First-principles data

formula	space group	system	method	remark	result	experiment
tetragonal Ti4Ge4Sb3Te	#129	-	a learned potential, on slabs that it relaxed and DFT didn't	-	average surface energy of the equilibrium crystal shape from slabs relaxed with a machine-learned potential rather than DFT 0.71 J/m²; Wulff area fraction of the main facet family from slabs relaxed with a machine-learning potential but not with DFT 64 %; equilibrium morphology flatness from MLFF-optimised slabs without DFT re-optimisation 3.77; equilibrium morphology elongation (slabs optimised with an ML potential, not with DFT) 1; ECS sphericity from MLFF-relaxed slabs without DFT relaxation 0.70	-
rhombohedral W2NbSeS4Cl	#160	-	r²SCAN+rVV10	-	mass density 6.85 g/cm³; signed distance to the hull of all other phases (positive above) 30 meV per atom; E_coh 5.47 eV/atom	-
Ni11Fe2O14	P-1	-	r²SCAN+U	-	bulk modulus B0 194 GPa	-
CuMg2InW4O16	P2/c	-	HSE06	-	mean atomic volume 11.3 Å³ per atom	-
trigonal BiYLi2Te	#164	-	r²SCAN+D4	-	E_form -1.10 eV/atom	-
Nb5Si3	P63/mcm	-	r2SCAN	-	net spin moment 0.00 μB per atom	-
tetragonal ordered NaIn0.75Ga0.25GeSe4	#81	-	the study of doping limits (r²SCAN+rVV10, against HSE06's band edges)	-	EF − EV at the p-type doping limit 1.04 eV	-
orthorhombic Ag2SrGeS4	#23	-	r²SCAN+rVV10	-	mass density 4.73 g/cm³; signed distance to the hull of all other phases (positive above) -23 meV per atom; E_coh 3.97 eV/atom	Ag2SrGeS4 (tetragonal, I-42m): density = 4.688 g/cm³ (calculated from X-ray cell)
hexagonal VS (vanadium monosulfide)	#194	-	r²SCAN+rVV10	-	mass density 4.46 g/cm³; signed distance to the hull of all other phases (positive above) -95 meV per atom; E_coh 5.34 eV/atom	density = 4.89 g/cm³ (hexagonal, theoretical density)
cubic RuBa6Po2	#225	-	r²SCAN+rVV10	-	bulk modulus B0 17 GPa	-
tetragonal Pd10Ni5Ti4Mg	#83	-	r2SCAN	the magnetic order is undecided	maximum local moment m_max 0.19 Bohr magnetons; magnetisation μ0M 0.03 T; modulus of the electron spin polarization P(EF) 56 %; E(lowest non-FM order) − E(FM) 3 meV per magnetic atom	-
orthorhombic RuSi (ruthenium monosilicide)	#62	(101) surface	PBEsol	-	electron work function 5.06 eV	-